Relaxed structures from a DFT study of Fe on Ga's site in GaAl3P4 (P-43m)

They can include metastable forms and reference structures, such as a clean host or a free molecule. Learned potentials proposed many of the starting structures, and made any amorphous part.

A periodic cell (Al18FeGa5P24, charge -1, atomic moments summing to 3.4 μB), relaxed in r2SCAN with forces of up to 0.11 eV/Å left:
48
Lattice="-5.4726 -5.4726 5.4726 -5.4726 5.4726 5.4726 -5.4726 0 -10.9453" pbc="T T T"
P -9.566 -1.365 -6.85
P -6.833 1.363 -6.849
Al -8.217 -2.741 -5.461
Ga -5.464 0 -5.483
Al -8.216 2.738 -5.5
P -9.592 -4.099 -4.124
P -6.836 -1.36 -4.107
P -9.572 1.369 -4.105
Al -10.932 -2.742 -2.752
Al -5.473 -2.727 -2.735
Al -8.208 0.005 -2.74
Al -2.715 0.025 -2.719
Al -10.966 2.738 -2.748
P -6.846 -4.099 -1.371
P -9.577 -1.362 -1.371
P -4.093 -1.37 -1.374
P -12.317 1.364 -1.365
P -6.839 1.378 -1.374
P -9.57 4.102 -1.382
Al -8.208 -2.726 -0.003
Ga -10.95 -0.001 0.002
Ga -5.465 0 -0.009
Al -8.207 2.747 -0.003
P -9.57 -4.099 1.366
P -12.322 -1.371 1.367
P -6.838 -1.361 1.364
P -9.576 1.378 1.367
P -4.097 1.365 1.358
P -6.843 4.103 1.375
Al -10.943 -2.727 2.729
Al -5.483 -2.741 2.745
Al -13.7 0.025 2.712
Al -8.207 0.005 2.733
Al -2.713 -0.019 2.711
Al -5.45 2.737 2.741
P -6.824 -4.099 4.117
P -9.577 -1.362 4.1
P -6.844 1.369 4.1
P -4.123 4.099 4.119
Fe -5.472 -5.469 5.47
Al -8.196 -2.741 5.455
Ga -10.95 -0.001 5.474
Ga -5.471 -0.006 5.468
Al -8.2 2.739 5.494
P -6.847 -1.362 6.844
P -9.582 1.362 6.843
P -6.821 4.1 6.82
Al -8.229 -0.019 8.228

A periodic cell (Al18FeGa5P24, charge +1), relaxed in r2SCAN with forces of up to 0.13 eV/Å left:
48
Lattice="-5.4726 -5.4726 5.4726 -5.4726 5.4726 5.4726 -5.4726 0 -10.9453" pbc="T T T"
Al -8.197 0.039 -8.215
P -6.853 1.388 -6.826
Al -8.213 -2.743 -5.511
Ga -5.475 -0.006 -5.46
Al -8.224 2.762 -5.444
P -9.673 -4.196 -4.207
P -12.325 -1.357 -4.092
P -6.861 -1.389 -4.11
P -9.57 1.367 -4.103
Al -10.912 2.763 -2.76
Al -10.974 -2.746 -2.748
Al -8.203 -0.007 -2.736
Al -2.727 -0.026 -2.724
Al -5.467 2.728 -2.732
P -9.568 -1.395 -1.392
P -4.118 -1.368 -1.372
P -12.303 1.39 -1.396
P -6.842 1.365 -1.365
P -9.574 4.113 -1.369
P -15.141 -1.258 -1.273
Al -8.207 -2.753 -0.005
Ga -10.932 -0.002 -0.024
Ga -5.482 -0.004 0.016
Al -8.207 2.736 -0.003
P -1.284 -1.264 1.274
P -9.561 -4.109 1.385
P -12.297 -1.365 1.364
P -6.846 -1.396 1.384
P -9.571 1.365 1.36
P -4.115 1.391 1.391
P -6.837 4.115 1.36
Al -5.441 -2.745 2.741
Al -13.687 -0.024 2.716
Al -8.211 -0.008 2.728
Al -10.949 2.728 2.723
Al -5.505 2.763 2.755
P -9.551 -1.392 4.1
P -4.089 -1.361 4.086
P -12.325 1.363 4.081
P -6.845 1.365 4.099
P -6.745 -4.195 4.199
Ga -10.934 -0.007 5.45
Al -8.192 2.76 5.437
Fe -5.477 -5.463 5.474
Al -8.199 -2.744 5.506
Ga -5.47 0.009 5.469
P -9.563 1.388 6.823
Al -8.219 0.038 8.209

A periodic cell (Al18FeGa5P24, charge +1, atomic moments summing to 2.1 μB), relaxed in r2SCAN with forces of up to 0.10 eV/Å left:
48
Lattice="-5.4726 -5.4726 5.4726 -5.4726 5.4726 5.4726 -5.4726 0 -10.9453" pbc="T T T"
P -6.848 1.373 -6.842
Al -8.194 -2.747 -5.52
Ga -5.473 -0.01 -5.475
Al -8.186 2.762 -5.465
P -9.601 -4.182 -4.181
P -6.856 -1.385 -4.118
P -9.569 1.392 -4.124
P -4.098 1.362 -4.097
Al -10.963 -2.767 -2.767
Al -13.633 0.025 -2.769
Al -8.209 0.004 -2.755
Al -10.911 2.787 -2.775
Al -2.758 -0.025 -2.724
Al -5.463 2.729 -2.732
P -9.562 -1.398 -1.408
P -4.138 -1.367 -1.366
P -12.279 1.393 -1.412
P -6.844 1.362 -1.37
P -9.562 4.116 -1.373
P -15.019 -1.267 -1.344
Al -8.209 -2.751 -0.003
Ga -10.915 0.003 -0.034
Ga -5.497 -0.001 0.025
Al -8.204 2.732 -0.002
P -1.391 -1.261 1.342
P -12.276 -1.363 1.357
P -6.853 -1.398 1.401
P -9.568 1.364 1.365
P -4.137 1.393 1.402
P -6.85 4.121 1.371
Al -13.658 -0.03 2.719
Al -8.205 0.005 2.748
Al -10.954 2.727 2.725
Al -5.456 -2.767 2.762
Al -2.78 0.03 2.762
Al -5.499 2.787 2.767
P -9.562 -1.38 4.11
P -4.117 -1.374 4.11
P -12.321 1.363 4.09
P -6.843 1.393 4.117
P -6.826 -4.178 4.185
Al -8.226 -2.742 5.51
Ga -10.942 -0.006 5.466
Ga -5.471 0.014 5.469
Al -8.224 2.764 5.457
Fe -5.471 5.427 5.464
P -6.826 -1.372 6.827
P -9.566 1.375 6.841

A periodic cell (Al18FeGa5P24, charge +1, atomic moments summing to 3.5 μB), relaxed in r2SCAN with forces of up to 0.16 eV/Å left:
48
Lattice="-5.4726 -5.4726 5.4726 -5.4726 5.4726 5.4726 -5.4726 0 -10.9453" pbc="T T T"
P -6.869 1.384 -6.824
Al -8.204 -2.766 -5.501
Ga -5.493 -0.005 -5.469
Al -8.207 2.78 -5.444
P -9.588 -4.188 -4.111
P -6.864 -1.39 -4.11
P -9.578 1.386 -4.116
P -4.118 1.371 -4.113
Al -13.634 0.021 -2.781
Al -2.773 -0.021 -2.775
Al -10.963 -2.763 -2.735
Al -8.212 0.002 -2.75
Al -5.469 2.73 -2.732
Al -10.906 2.777 -2.747
P -9.564 -1.388 -1.393
P -4.128 -1.357 -1.381
P -15.054 -1.273 -1.362
P -12.29 1.382 -1.402
P -6.849 1.362 -1.372
P -9.569 4.118 -1.356
Al -8.209 -2.746 -0.003
Ga -10.918 0.003 -0.019
Ga -5.492 -0.002 0.011
Al -8.206 2.73 -0.003
P -6.842 4.121 1.349
P -12.285 -1.353 1.372
P -6.849 -1.39 1.387
P -1.365 -1.268 1.36
P -9.563 1.365 1.369
P -4.129 1.382 1.393
Al -5.451 -2.766 2.731
Al -8.202 0.001 2.743
Al -10.948 2.729 2.724
Al -5.504 2.777 2.737
Al -13.641 -0.021 2.767
Al -2.781 0.029 2.776
P -6.836 -4.189 4.113
P -9.553 -1.388 4.103
P -4.117 -1.391 4.112
P -12.3 1.373 4.106
P -6.835 1.387 4.108
Al -8.205 2.779 5.435
Fe -5.471 -5.471 5.47
Al -8.214 -2.763 5.493
Ga -10.92 0 5.458
Ga -5.472 0.008 5.469
P -6.825 -1.39 6.827
P -9.544 1.383 6.823

A periodic cell (Al18FeGa5P24, charge +3, atomic moments summing to 2.1 μB), relaxed in r2SCAN:
48
Lattice="-5.4726 -5.4726 5.4726 -5.4726 5.4726 5.4726 -5.4726 0 -10.9453" pbc="T T T"
Al -8.223 0.071 -8.191
P -6.849 1.387 -6.82
Al -8.179 -2.713 -5.535
Ga -5.475 -0.01 -5.452
Al -8.195 2.742 -5.402
P -9.637 -4.177 -4.173
P -6.857 -1.389 -4.105
P -9.573 1.36 -4.109
Al -2.767 -0.056 -2.758
Al -11.001 -2.718 -2.721
Al -8.201 -0.013 -2.734
Al -10.865 2.746 -2.737
Al -5.463 2.716 -2.73
P -9.56 -1.398 -1.389
P -4.135 -1.361 -1.37
P -12.294 1.392 -1.394
P -6.843 1.363 -1.373
P -9.572 4.121 -1.355
P -15.122 -1.273 -1.285
Al -8.204 -2.757 -0.003
Ga -10.912 0 -0.025
Ga -5.498 0 0.011
Al -8.207 2.719 -0.006
P -1.309 -1.285 1.291
P -6.844 4.122 1.348
P -9.564 -4.107 1.375
P -12.275 -1.358 1.359
P -6.847 -1.395 1.382
P -9.566 1.364 1.367
P -4.125 1.392 1.391
Al -5.417 -2.719 2.712
Al -13.646 -0.059 2.749
Al -8.213 -0.016 2.726
Al -10.952 2.716 2.72
Al -5.553 2.746 2.729
P -9.558 -1.391 4.097
P -4.092 -1.36 4.088
P -12.324 1.365 4.086
P -6.844 1.359 4.104
P -6.777 -4.179 4.171
Ga -10.936 -0.011 5.441
Al -8.219 2.741 5.398
Fe -5.477 -5.457 5.478
Al -8.234 -2.716 5.53
Ga -5.47 0.007 5.468
P -9.57 1.383 6.819
P -6.853 -1.354 6.85
Al -8.189 0.073 8.183

A periodic cell (Al18FeGa5P24, charge -3, atomic moments summing to 2.4 μB), relaxed in r2SCAN with forces of up to 0.14 eV/Å left:
48
Lattice="-5.4726 -5.4726 5.4726 -5.4726 5.4726 5.4726 -5.4726 0 -10.9453" pbc="T T T"
P -6.849 1.368 -6.856
Ga -5.466 0.021 -5.504
Al -8.233 2.759 -5.519
Al -8.226 -2.765 -5.435
P -9.6 -4.13 -4.128
P -6.832 -1.353 -4.114
P -9.571 1.377 -4.105
P -12.28 4.131 -4.126
Al -10.909 -2.763 -2.761
Al -10.981 2.753 -2.757
Al -5.485 -2.733 -2.729
Al -13.694 -0.057 -2.718
Al -8.211 0.019 -2.745
Al -2.712 0.043 -2.716
P -6.845 -4.097 -1.357
P -9.581 -1.356 -1.368
P -4.081 -1.378 -1.38
P -12.314 1.362 -1.365
P -6.841 1.39 -1.386
P -9.562 4.097 -1.386
Al -8.209 -2.728 -0.004
Ga -10.955 0.015 0.014
Ga -5.459 0.002 -0.024
Al -8.207 2.736 -0.004
P -9.576 -4.097 1.351
P -12.327 -1.377 1.375
P -6.829 -1.353 1.362
P -9.577 1.391 1.38
P -4.101 1.355 1.36
P -6.848 4.097 1.386
Al -10.936 -2.734 2.721
Al -2.721 -0.058 2.71
Al -8.201 0.007 2.74
Al -13.704 0.054 2.71
Al -5.503 -2.754 2.754
Al -5.43 2.757 2.756
P -6.823 -4.126 4.112
P -9.578 -1.354 4.109
P -4.105 -1.381 4.106
P -6.842 1.37 4.101
Al -8.187 -2.759 5.431
Fe -5.477 -5.464 5.463
Ga -10.952 0.003 5.492
Ga -5.471 -0.022 5.469
Al -8.18 2.763 5.519
P -6.841 -1.381 6.829
P -9.569 1.359 6.847
P -9.603 -1.342 9.595

A periodic cell (Al18FeGa5P24, charge -3, atomic moments summing to 2.8 μB), relaxed in r2SCAN with forces of up to 0.17 eV/Å left:
48
Lattice="-5.4726 -5.4726 5.4726 -5.4726 5.4726 5.4726 -5.4726 0 -10.9453" pbc="T T T"
P -6.844 1.365 -6.857
Ga -5.47 0.012 -5.492
Al -8.229 2.759 -5.519
Al -8.236 -2.759 -5.437
P -9.616 -4.142 -4.145
P -6.84 -1.363 -4.106
P -9.577 1.38 -4.108
P -12.276 4.135 -4.14
Al -10.907 -2.762 -2.765
Al -10.987 2.758 -2.756
Al -5.472 -2.734 -2.731
Al -8.214 0.018 -2.749
Al -2.703 0.05 -2.713
P -6.842 -4.096 -1.367
P -9.574 -1.36 -1.375
P -4.084 -1.371 -1.378
P -12.323 1.366 -1.367
P -6.841 1.381 -1.373
P -9.57 4.101 -1.386
Al -8.208 -2.735 -0.003
Ga -10.957 0.008 0
Ga -5.456 0.007 -0.008
Al -8.209 2.742 -0.003
P -9.575 -4.096 1.362
P -12.329 -1.37 1.371
P -6.838 -1.361 1.367
P -9.576 1.38 1.37
P -4.092 1.365 1.362
P -6.844 4.101 1.377
Al -10.945 -2.735 2.725
Al -2.713 -0.054 2.707
Al -8.199 0.016 2.742
Al -13.711 0.051 2.706
Al -5.507 -2.761 2.758
Al -5.429 2.758 2.751
P -6.8 -4.141 4.138
P -9.573 -1.364 4.098
P -4.105 -1.375 4.101
P -6.837 1.379 4.103
P -4.14 4.136 4.135
Al -8.179 -2.759 5.43
Ga -10.943 0.009 5.482
Ga -5.471 -0.02 5.47
Al -8.187 2.76 5.514
Fe -5.472 5.466 5.47
P -6.84 -1.375 6.839
P -9.572 1.365 6.849
Al -8.23 -0.052 8.231

A periodic cell (Al18FeGa5P24, charge -2, atomic moments summing to 2.6 μB), relaxed in r2SCAN with forces of up to 0.16 eV/Å left:
48
Lattice="-5.4726 -5.4726 5.4726 -5.4726 5.4726 5.4726 -5.4726 0 -10.9453" pbc="T T T"
P -6.841 1.366 -6.854
Ga -5.471 0.002 -5.492
Al -8.235 2.756 -5.525
Al -8.242 -2.762 -5.443
P -9.616 -4.138 -4.143
P -6.84 -1.363 -4.108
P -9.577 1.379 -4.108
P -12.273 4.137 -4.142
Al -10.916 -2.762 -2.771
Al -10.992 2.753 -2.761
Al -5.47 -2.724 -2.731
Al -8.214 0.009 -2.747
Al -2.703 0.043 -2.712
P -6.841 -4.101 -1.367
P -9.579 -1.362 -1.372
P -4.086 -1.371 -1.375
P -12.323 1.367 -1.365
P -6.839 1.375 -1.373
P -9.572 4.1 -1.386
Al -8.207 -2.724 -0.003
Ga -10.96 0 -0.002
Ga -5.453 0.002 -0.005
Al -8.208 2.752 -0.003
P -9.574 -4.1 1.361
P -12.33 -1.371 1.369
P -6.835 -1.361 1.365
P -9.577 1.374 1.368
P -4.091 1.368 1.361
P -6.843 4.1 1.378
Al -10.946 -2.724 2.725
Al -13.712 0.044 2.705
Al -8.2 0.009 2.741
Al -2.708 -0.041 2.705
Al -5.499 -2.761 2.764
Al -5.424 2.754 2.757
P -6.801 -4.136 4.136
P -9.575 -1.364 4.101
P -4.099 -1.371 4.099
P -6.839 1.379 4.104
Al -8.173 -2.761 5.437
Ga -10.943 0.002 5.485
Ga -5.47 -0.01 5.469
Al -8.182 2.756 5.519
P -6.84 -1.371 6.839
P -9.575 1.367 6.848
Al -8.232 -0.04 8.231
P -9.612 -1.333 9.607
Fe -10.945 0 10.941

A periodic cell (Al18FeGa5P24, atomic moments summing to 4.1 μB), relaxed in r2SCAN:
48
Lattice="-5.4726 -5.4726 5.4726 -5.4726 5.4726 5.4726 -5.4726 0 -10.9453" pbc="T T T"
P -6.841 1.372 -6.841
Al -8.208 -2.735 -5.479
Ga -5.47 -0.003 -5.476
Al -8.211 2.741 -5.473
P -9.587 -4.111 -4.117
P -6.842 -1.369 -4.105
P -9.573 1.368 -4.106
Al -10.949 -2.735 -2.741
Al -5.471 -2.734 -2.741
Al -8.206 0.002 -2.739
Al -2.735 0.004 -2.738
Al -10.94 2.739 -2.741
P -6.839 -4.099 -1.371
P -9.572 -1.37 -1.376
P -4.102 -1.368 -1.374
P -12.312 1.371 -1.372
P -6.841 1.371 -1.371
P -9.571 4.106 -1.375
Al -8.208 -2.734 -0.003
Ga -10.941 -0.002 -0.005
Ga -5.472 -0.002 -0.003
Al -8.207 2.739 -0.003
P -9.576 -4.099 1.365
P -12.313 -1.367 1.368
P -6.842 -1.37 1.369
P -9.574 1.371 1.365
P -4.104 1.372 1.367
P -6.844 4.106 1.368
Al -10.945 -2.735 2.734
Al -5.466 -2.736 2.735
Al -13.679 0.005 2.732
Al -8.208 0.002 2.731
Al -2.732 0.005 2.732
Al -5.476 2.74 2.735
P -6.827 -4.112 4.111
P -9.572 -1.37 4.097
P -4.098 -1.366 4.098
P -6.842 1.368 4.1
Fe -5.472 -5.47 5.471
Al -8.206 -2.735 5.472
Ga -10.944 -0.005 5.467
Ga -5.471 -0.001 5.469
Al -8.204 2.741 5.467
P -6.845 -1.365 6.842
P -9.575 1.371 6.835
P -6.827 4.116 6.827
Al -8.211 0.006 8.207
P -9.59 -1.355 9.586

A periodic cell (Al18FeGa5P24, charge +2, atomic moments summing to 1.1 μB), relaxed in r2SCAN with forces of up to 0.17 eV/Å left:
48
Lattice="-5.4726 -5.4726 5.4726 -5.4726 5.4726 5.4726 -5.4726 0 -10.9453" pbc="T T T"
Al -8.203 0.051 -8.204
P -6.849 1.385 -6.82
P -9.683 4.198 -6.731
Al -8.189 -2.729 -5.526
Ga -5.473 -0.006 -5.449
Al -8.207 2.751 -5.42
P -9.676 -4.184 -4.215
P -12.326 -1.362 -4.09
P -6.861 -1.386 -4.106
P -9.572 1.362 -4.106
Al -10.983 -2.736 -2.731
Al -8.199 -0.006 -2.732
Al -2.742 -0.043 -2.736
Al -5.468 2.728 -2.729
Al -10.889 2.753 -2.746
P -6.855 -4.103 -1.399
P -9.56 -1.396 -1.392
P -4.128 -1.359 -1.365
P -12.3 1.383 -1.398
P -6.843 1.369 -1.366
P -9.576 4.12 -1.362
Al -8.206 -2.755 -0.004
Ga -10.915 0.001 -0.027
Ga -5.496 0.001 0.018
Al -8.207 2.735 -0.005
P -9.56 -4.103 1.389
P -12.285 -1.356 1.356
P -6.85 -1.396 1.385
P -9.568 1.37 1.361
P -4.118 1.386 1.395
P -6.838 4.122 1.354
Al -5.432 -2.737 2.723
Al -13.672 -0.044 2.727
Al -8.214 -0.008 2.724
Al -10.948 2.729 2.72
Al -5.528 2.755 2.74
P -9.553 -1.389 4.097
P -4.089 -1.367 4.083
P -6.843 1.362 4.101
P -6.738 -4.185 4.21
Ga -10.939 -0.007 5.438
Al -8.209 2.748 5.415
Fe -5.477 -5.463 5.477
Al -8.223 -2.731 5.519
Ga -5.47 0.008 5.468
P -6.745 4.188 6.736
P -9.569 1.381 6.818
Al -8.21 0.051 8.197

A periodic cell (Al18FeGa5P24, charge +2, atomic moments summing to 2.9 μB), relaxed in r2SCAN:
48
Lattice="-5.4726 -5.4726 5.4726 -5.4726 5.4726 5.4726 -5.4726 0 -10.9453" pbc="T T T"
P -6.842 1.37 -6.842
Al -8.178 -2.727 -5.53
Ga -5.469 -0.008 -5.465
Al -8.173 2.745 -5.447
P -9.591 -4.167 -4.175
P -12.301 -1.368 -4.112
P -6.849 -1.386 -4.116
P -9.565 1.382 -4.125
P -4.095 1.367 -4.092
Al -13.631 0.039 -2.77
Al -8.203 -0.002 -2.753
Al -10.888 2.772 -2.772
Al -10.975 -2.752 -2.75
Al -2.768 -0.047 -2.742
Al -5.469 2.724 -2.729
P -9.555 -1.396 -1.401
P -4.138 -1.366 -1.365
P -12.281 1.4 -1.41
P -6.847 1.36 -1.366
P -9.57 4.118 -1.37
P -15.028 -1.272 -1.323
Al -8.207 -2.757 -0.002
Ga -10.913 0.005 -0.033
Ga -5.499 0.002 0.024
Al -8.207 2.728 -0.004
P -1.388 -1.268 1.325
P -12.273 -1.363 1.354
P -6.857 -1.396 1.396
P -9.565 1.362 1.363
P -4.138 1.399 1.4
P -6.844 4.118 1.366
Al -5.443 -2.755 2.743
Al -13.645 -0.051 2.734
Al -8.213 -0.003 2.747
Al -10.948 2.724 2.721
Al -2.783 0.045 2.764
Al -5.521 2.772 2.763
P -9.572 -1.381 4.11
P -4.115 -1.373 4.103
P -12.322 1.367 4.083
P -6.847 1.382 4.117
P -6.837 -4.165 4.182
Al -8.234 2.747 5.437
Al -8.241 -2.723 5.521
Ga -10.947 -0.005 5.458
Ga -5.47 0.013 5.469
Fe -5.472 5.45 5.467
P -9.57 1.37 6.839

A periodic cell (Al36FeGa11P48, charge -1, atomic moments summing to 3.4 μB), relaxed in r2SCAN:
96
Lattice="5.4726 10.9453 5.4726 5.4726 5.4726 -10.9453 -5.4726 10.9453 -5.4726" pbc="T T T"
P 1.366 15.05 -12.323
Al 2.729 13.685 -10.952
Ga -0.002 16.417 -10.954
Al 2.737 19.155 -10.949
P 4.103 9.574 -9.577
P 1.369 12.314 -9.577
P -1.37 15.048 -9.578
P 4.106 15.044 -9.58
P 1.37 17.787 -9.576
P 4.106 20.52 -9.577
Al 5.493 8.197 -8.221
Al 2.738 10.938 -8.215
Al -0.006 13.674 -8.209
Al 5.481 13.685 -8.202
Al 2.739 16.412 -8.212
Al 5.479 19.154 -8.207
Al 2.738 21.887 -8.206
Al 5.448 24.634 -8.219
P 4.099 6.843 -6.851
P 1.367 9.576 -6.843
P 6.838 9.581 -6.839
P -1.379 12.315 -6.846
P 4.099 12.316 -6.845
P 1.367 15.047 -6.847
P 6.851 15.048 -6.839
P 4.102 17.786 -6.845
P 1.369 20.519 -6.84
P 6.841 20.525 -6.839
P 4.101 23.255 -6.836
Al 2.736 8.202 -5.478
Ga -0.009 10.945 -5.474
Ga 5.473 10.946 -5.47
Al -2.749 13.67 -5.452
Al 2.736 13.681 -5.473
Ga 0.003 16.418 -5.472
Ga 5.482 16.417 -5.473
Al 8.221 19.141 -5.492
Al 2.742 19.154 -5.467
Ga 5.47 21.887 -5.474
Al 8.22 13.689 -5.445
P 1.368 6.842 -4.103
P -1.378 9.577 -4.107
P 4.099 9.575 -4.105
P -4.12 12.318 -4.12
P 1.37 12.315 -4.102
P 6.835 12.308 -4.098
P 4.105 15.047 -4.104
P 9.589 15.046 -4.115
P -1.366 15.054 -4.108
P 1.374 17.78 -4.11
P 6.85 17.785 -4.101
P 4.107 20.524 -4.102
Al -2.761 10.967 -2.761
Al 8.229 16.39 -2.756
Al 2.73 5.465 -2.735
Al -0.007 8.212 -2.743
Al 5.473 8.209 -2.736
Al 2.733 10.94 -2.733
Al -0.005 13.682 -2.736
Al 5.478 13.681 -2.731
Al -2.73 16.417 -2.729
Al 2.739 16.415 -2.735
Al 5.474 19.146 -2.742
Al 0.027 19.161 -2.725
Al 2.717 21.863 -2.717
P 1.368 4.101 -1.37
P -1.374 6.844 -1.374
P 4.1 6.843 -1.374
P 1.365 9.572 -1.366
P -1.374 12.312 -1.374
P 4.1 12.314 -1.371
P 1.368 15.046 -1.367
P 6.844 15.051 -1.366
P -1.372 17.796 -1.372
P 4.109 17.782 -1.372
P 1.359 20.518 -1.357
Ga -0.001 5.47 -0.001
Al 2.742 8.212 0.008
Ga 5.472 10.944 0.009
Ga 0 10.953 0.001
Al 2.738 13.681 0.007
Al 8.203 13.673 0.002
Ga 0 16.427 0
Ga 5.471 16.414 -0.003
Al 2.726 19.161 -0.025
Fe 0.001 21.884 0
P 1.372 6.842 1.372
P 4.106 9.575 1.378
P 1.374 12.311 1.374
P 6.843 12.312 1.377
P 4.107 15.052 1.368
P 1.371 17.794 1.371
Al 5.452 13.668 2.749
Al 2.73 16.415 2.73
Al 2.761 10.966 2.762
P 4.12 12.316 4.12

A periodic cell (Al36FeGa11P48, charge +1, atomic moments summing to 3.5 μB), relaxed in r2SCAN:
96
Lattice="5.4726 10.9453 5.4726 5.4726 5.4726 -10.9453 -5.4726 10.9453 -5.4726" pbc="T T T"
P 1.349 17.763 -15.066
Al 0.016 13.684 -13.681
P 1.37 15.05 -12.31
Al 2.742 8.217 -10.937
Ga 0.003 10.956 -10.943
Al 2.738 13.686 -10.939
Ga 0.002 16.42 -10.944
Al 2.734 19.153 -10.947
P 4.108 9.583 -9.578
P 1.366 12.319 -9.571
P -1.37 15.053 -9.574
P 4.106 15.052 -9.576
P 1.367 17.787 -9.574
P 4.105 20.518 -9.581
Al 2.745 5.496 -8.216
Al -0.002 8.22 -8.205
Al 5.471 8.214 -8.214
Al -2.743 10.965 -8.204
Al 2.737 10.95 -8.208
Al -0.001 13.691 -8.205
Al 5.472 13.687 -8.209
Al 2.735 16.419 -8.209
Al 5.471 19.156 -8.207
Al 2.741 21.893 -8.217
P 4.106 6.846 -6.841
P 1.371 9.581 -6.843
P 6.842 9.572 -6.847
P -1.37 12.316 -6.839
P 4.102 12.32 -6.843
P 1.368 15.054 -6.837
P 6.841 15.058 -6.845
P 4.096 17.793 -6.84
P 1.368 20.53 -6.845
P 6.845 20.517 -6.839
P 4.102 23.262 -6.844
Al 2.743 2.749 -5.477
Ga 0.004 5.485 -5.471
Al -2.734 8.211 -5.46
Al 2.74 8.22 -5.472
Ga 0.001 10.947 -5.471
Ga 5.474 10.95 -5.482
Al -2.741 13.684 -5.476
Al 2.736 13.687 -5.47
Al 8.208 13.686 -5.492
Ga -0.009 16.421 -5.473
Ga 5.469 16.424 -5.475
Al 2.726 19.161 -5.473
P 1.374 6.847 -4.106
P -1.365 9.577 -4.103
P 4.109 9.583 -4.105
P 1.372 12.315 -4.106
P 6.847 12.317 -4.11
P -1.375 15.043 -4.104
P 4.102 15.058 -4.106
P 9.598 15.054 -4.126
P 1.364 17.787 -4.102
P 6.838 17.792 -4.106
P 4.093 20.523 -4.102
Al 0.011 2.744 -2.733
Al -2.731 5.476 -2.732
Al 2.737 5.479 -2.736
Al 0.005 8.214 -2.734
Al 5.475 8.215 -2.738
Al -2.735 10.945 -2.735
Al 2.738 10.949 -2.737
Al -0.002 13.679 -2.739
Al 5.475 13.69 -2.748
Al 2.731 16.419 -2.733
Al -0.015 19.157 -2.741
P 1.368 4.11 -1.364
P -1.369 6.849 -1.369
P 4.103 6.847 -1.372
P 1.371 9.581 -1.368
P -1.371 12.317 -1.371
P 4.108 12.322 -1.377
P 1.366 15.045 -1.37
P 6.846 15.052 -1.379
P -1.373 17.782 -1.376
P 4.103 17.789 -1.372
P 1.345 20.524 -1.348
Fe 0.001 0.002 -0.001
Ga 0.002 5.486 0.002
Al 2.737 8.214 -0.002
Ga 0 10.949 0
Ga 5.471 10.952 -0.006
Al 2.739 13.684 -0.002
Ga -0.002 16.417 -0.003
P 1.37 6.85 1.369
P 4.101 9.585 1.365
P 1.37 12.322 1.368
P 6.84 12.319 1.364
P 4.108 15.044 1.372
P 1.371 17.779 1.369
Al 2.731 5.472 2.729
Al 2.738 10.956 2.736
P 4.126 12.297 4.126

A periodic cell (Al36FeGa11P48, charge -2, atomic moments summing to 2.6 μB), relaxed in r2SCAN:
96
Lattice="5.4726 10.9453 5.4726 5.4726 5.4726 -10.9453 -5.4726 10.9453 -5.4726" pbc="T T T"
P 1.365 15.047 -12.331
Al 2.724 13.685 -10.959
Ga -0.002 16.414 -10.961
Al 2.737 19.157 -10.952
P 4.104 9.564 -9.579
P 1.371 12.311 -9.578
P -1.37 15.045 -9.578
P 4.107 15.038 -9.582
P 1.37 17.786 -9.576
P 4.107 20.52 -9.577
Al 5.51 8.174 -8.238
Al 2.74 10.928 -8.22
Al -0.011 13.665 -8.207
Al 5.486 13.685 -8.196
Al 2.742 16.41 -8.214
Al 5.483 19.154 -8.207
Al 2.739 21.89 -8.205
Al 5.425 24.651 -8.241
P 4.098 6.838 -6.856
P 1.367 9.571 -6.842
P 6.835 9.579 -6.842
P -1.384 12.312 -6.846
P 4.097 12.311 -6.846
P 1.366 15.045 -6.849
P 6.858 15.042 -6.838
P 4.104 17.783 -6.846
P 1.37 20.518 -6.84
P 6.842 20.524 -6.838
P 4.1 23.258 -6.836
Al 2.738 8.192 -5.482
Ga -0.017 10.941 -5.475
Ga 5.478 10.945 -5.468
Al 2.736 13.68 -5.473
Ga 0.004 16.418 -5.467
Ga 5.492 16.412 -5.473
Al 8.235 19.12 -5.51
Al 2.747 19.154 -5.466
Ga 5.468 21.884 -5.479
Al -2.767 13.647 -5.435
Al 8.242 13.704 -5.423
P 1.366 6.839 -4.101
P -1.385 9.575 -4.108
P 4.096 9.573 -4.107
P -4.135 12.283 -4.135
P 1.369 12.313 -4.102
P 6.834 12.309 -4.096
P 4.105 15.045 -4.103
P -1.369 15.052 -4.111
P 9.61 15.079 -4.137
P 1.377 17.782 -4.112
P 6.857 17.78 -4.101
P 4.116 20.522 -4.105
Al -2.77 10.982 -2.77
Al 8.238 16.364 -2.765
Al 2.725 5.455 -2.732
Al -0.014 8.212 -2.748
Al 5.471 8.208 -2.736
Al 2.731 10.937 -2.73
Al -0.007 13.684 -2.736
Al 5.48 13.682 -2.725
Al -2.724 16.418 -2.724
Al 2.74 16.418 -2.733
Al 5.478 19.138 -2.748
Al 0.049 19.175 -2.704
Al 2.707 21.837 -2.706
P 1.365 4.091 -1.369
P -1.376 6.84 -1.376
P 4.099 6.839 -1.375
P 1.363 9.566 -1.365
P -1.372 12.313 -1.371
P 4.099 12.311 -1.369
P 1.368 15.047 -1.366
P 6.841 15.049 -1.355
P -1.372 17.801 -1.371
P 4.108 17.785 -1.372
P 1.334 20.551 -1.336
Ga -0.002 5.462 -0.001
Al 2.748 8.212 0.014
Ga 5.472 10.94 0.019
Ga 0 10.955 0
Al 2.737 13.682 0.011
Al 8.197 13.665 0.007
Ga 0.001 16.436 0.001
Ga 5.464 16.411 -0.004
Al 2.704 19.179 -0.047
P 1.372 6.84 1.373
P 4.107 9.57 1.386
P 1.37 12.308 1.371
P 6.844 12.307 1.384
P 4.106 15.052 1.37
P 1.37 17.801 1.37
Al 2.723 16.414 2.724
Al 2.77 10.979 2.77
Al 5.434 13.647 2.762
P 4.131 12.287 4.131
Fe 5.47 10.948 5.47
